gas-phase reaction Al(CH3)3 + Si(OH)(OSiH3)3 → Al(OSi(OSiH3)3)(CH3)2 + CH4, second reactant: a molecular model of a lone silanol; surface modeled: silica by ωB97M-V//ωB97X-D3(BJ) → Eckart tunneling factor at the highest transition state (100 °C) 1, Eckart tunneling factor at the highest transition state (200 °C) 1, Eckart tunneling factor at the highest transition state (300 °C) 1, Eckart tunneling factor at the highest transition state (400 °C) 1
pristine surface of amorphous InGaZnO₄, F atom (bonded to Xe, and to In of the surface) of intact adsorbed XeF2, at a coverage of 0.86/nm² by r2SCAN+rVV10 (remark: one small patch, and a learned potential made the glass; at best metastable, as a reacted form is lower) → bond length F-Xe 2.02 Å, bond length F-In (to the surface) 2.38 Å, height above the adsorbate-free surface's top heavy atom 0.8 Å
C on Si's site near the interface of nitrided SiO2 on 4H-SiC(11-20), 2.3 Å into the 4H-SiC from interface 2, at a site bonded to 3 C + 1 N by HSE06 (remark: one site in one model; one charge is only metastable; this method missed its lab check) → transition level above valence band of 4H-SiC (+1/0) -0.34 eV, transition level below conduction band of 4H-SiC (+1/0) 3.48 eV, transition level above valence band of amorphous SiO2 (+1/0) 2.25 eV, transition level below conduction band of amorphous SiO2 (+1/0) 5.22 eV, transition level above valence band of 4H-SiC (0/-1) 3.29 eV, transition level below conduction band of 4H-SiC (0/-1) -0.15 eV
wurtzite-structure GaN containing 8.33 at.% beryllium and 8.33 at.% titanium relative to total cations, unstressed, disorder represented by a single Ga₄₀Be₄Ti₄N₄₈ quasirandom cell by r2SCAN+rVV10 (remark: not checked against measurements) → static permittivity perpendicular to c (at fixed strain) 10.42, static permittivity along c (at fixed strain) 12.20
Si-I, Co at a substitutional site, charge -2, spin 3/2, about Td symmetry, nucleus: Si with 1 Co at 2.31 Å and 3 Si at 2.34 to 2.35 Å, 2.31 Å from the atom with the most spin, mean of 4 alike by DD-PBE0 on HSE06 geometries (remark: sensitive to the k-mesh) → net spin on the atom (in its Voronoi cell) 0.102 electrons
reaction TiH(N(CH3)2)2Cl* → Ti(N(CH3)2)2Cl* + H* on Al-terminated Al3Ti(110) by r2SCAN+rVV10//rev-vdW-DF2 (remark: the same calculation in rev-vdW-DF2 missed its lab check; may include the slab's own magnetism) → activation barrier from the adsorbed reactant 0.76 eV
gaseous GaH2, name: gallium dihydride by ωB97X-D3(BJ) → Ga-H distance (center to ligand) 1.589 Å, H-Ga-H angle 120 degrees
asymmetric 52.2° grain boundary (5 -11 3)/(-5 -9 7) (Σ31) in fcc Al by PBEsol (remark: not checked against measurements; sensitive to the k-points) → grain boundary energy 0.5 J/m²
amorphous InZnO_x (In/Zn = 1/2), O atom (bonded to 3 In and 1 Zn; 3.27 Å from the defect) at an O vacancy (charge 0; the missing O was bonded to 1 In and 3 Zn; nearest metals In at 1.3 Å, Zn at 1.7 Å, Zn at 2.4 Å, Zn at 2.6 Å and Zn at 3.5 Å) by r2SCAN (remark: such values missed their lab check; a learned potential made the glass) → quadrupole coupling C_Q of ¹⁷O -1.42 MHz, field-gradient asymmetry η 0.55
hcp Co (P6₃/mmc), Nb-vacancy complex, in the lowest-energy configuration along its migration path by PBEsol (remark: a rival form or path lies close; the same calculation in RPBE missed its lab check) → lowest principal value of the elastic dipole (positive if it expands the crystal) -1.5 eV, middle principal value of the elastic dipole (positive if it expands the crystal) 1.1 eV, highest principal value of the elastic dipole (positive if it expands the crystal) 5.4 eV
amorphous InGaO_x (In/Ga = 1/5), Ga atom (neighbours O at 1.84, 1.87, 1.90 and 1.98 Å; nearest metal In at 2.96 Å; 4.84 Å from the defect) at an O vacancy holding one H (charge 0; as H on metal; the missing O was bonded to 3 Ga; nearest metals Ga at 1.6 Å, Ga at 1.9 Å, Ga at 2.3 Å, Ga at 3.4 Å and Ga at 3.6 Å) by HSE06 on r2SCAN geometries (remark: not checked against measurements; a learned potential made the glass; this method's Ga and In couplings were 30 to 70% too small in two measured radicals; the isotropic part lacks core polarization; this form is never the stable one in HSE06) → isotropic ⁶⁹Ga hyperfine coupling 85.0 MHz, principal ⁶⁹Ga hyperfine value (smallest in size) 78.0 MHz, principal ⁶⁹Ga hyperfine value (middle in size) 78.0 MHz, principal ⁶⁹Ga hyperfine value (largest in size) 100 MHz
amorphous Si₅₂N₅₆H₁₆ (a model of Si-rich SiN:H at 13 at.% H concentration), reaction Si-N + HF → Si-F + H-N of one molecule with one Si-N bond, for one typical Si–N bond of length 1.75 Å, Si bound to 1 H and 3 N, departing N bound to 3 Si, Si–N–Si angles of 108° and 125° to this bond by transition-state theory on r2SCAN+rVV10 (remark: not checked against measurements; the glass is a bond-switching model; the attacked bond doesn't fully break; no tunnelling or back reaction) → log10 of the prefactor in s⁻¹ (including the zero-point term, 900 °C) 12.0